## orthorhombic YbLuCuSe$_3$ (Cmcm)
r2SCAN+rVV10 results
V/N: 21.8 Å^3/atom

## hexagonal SmHg$_2$ (P6/mmm)
r²SCAN results
V/N: 24.6 Å^3/atom

## orthorhombic LiYZrO$_4$ (Cmc2$_1$)
r²SCAN results
ρ: 5.03 g/cm3
E$_{coh}$: 6.62 eV per atom

## orthorhombic TaMnB$_2$ (Pmc2$_1$)
r²SCAN results
V/N: 10.1 Å^3/atom

## monoclinic ZnGaAsTe (Cc)
HSE results
calculated band-gap energy: 1.64 eV

## orthorhombic ZnAlPSe (Pmn2$_1$)
r²SCAN results
E$_{form}$: -0.79 eV per atom

## cubic LaCl (Fm$\bar{3}$m)
GGA-PBE results
magnetization M: 0.00 μB per atom

## rhombohedral ScZnAl (R$\bar{3}$m)
GGA-PBE results
V/N: 17.6 Å^3/atom

## cubic MgTiOsPt (F$\bar{4}$3m)
GGA-PBE results
calculated band-gap energy: 0.00 eV

## tetragonal Mn$_4$PdCu (P4/mmm)
r²SCAN results
highest magnetic moment on any atom: 3.85 μB
μ_0M_s: 0.00 T
absolute spin polarisation at the Fermi level: 0.0 %
ferromagnetic stabilization energy relative to the lowest competing magnetic order: -293 meV per magnetic atom

## α-MgSO$_4$
G0W0@r2SCAN results
minimum direct gap from r²SCAN-based G₀W₀: 9.80 eV
offset of the smallest direct gap above the band gap in G0W0 starting from r2SCAN: 0.07 eV

## rhombohedral KGdTe$_2$ (R$\bar{3}$m)
r²SCAN results
ρ: 5.16 g/cm3
energy above the convex hull of competing phases: -153 meV/atom
E$_{coh}$: 4.00 eV per atom

## orthorhombic NiCrOs$_2$O$_8$ (Cmmm)
r²SCAN results
magnetization M: 0.22 μB per atom

## orthorhombic CsSrCl$_3$ (Cmcm)
GGA-PBE results
ρ: 3.03 g/cm3
energy above the convex hull of competing phases: 13 meV/atom
E$_{coh}$: 3.67 eV per atom

## cubic Li$_2$PtBi (F$\bar{4}$3m)
r²SCAN results
E$_{form}$: -0.56 eV per atom

## orthorhombic CuZnBS$_3$ (C222)
r²SCAN results
E$_{form}$: -0.56 eV per atom

## tetragonal Ba$_2$CrMoO$_6$ (I4/mmm)
r2SCAN+U results
V/N: 12.9 Å^3/atom

## orthorhombic Li$_5$In$_2$Al$_3$S$_{10}$ (C222)
HSE results
calculated band-gap energy: 3.94 eV

## rhombohedral Tl$_2$SiTeO$_6$ (R3)
r2SCAN+rVV10 results
bulk modulus B$_0$: 44 GPa

## orthorhombic ZrIrPtCu (Pmmm)
GGA-PBEsol results
logarithmic average phonon frequency ω$_{log}$: 14.8 meV
λ × mean-squared phonon energy: 33 meV²

## orthorhombic RbCaCl$_3$ (Cmcm)
r²SCAN results
V/N: 29.2 Å^3/atom

## monoclinic NaCaScF$_6$ (C2/c)
r²SCAN results
magnetization M: 0.00 μB per atom

## LiMgAuC4 (C2)
r²SCAN results
magnetization M: 0.00 μB per atom

## tetragonal RbAgF$_2$ (I4/mcm)
r²SCAN results
V/N: 18.8 Å^3/atom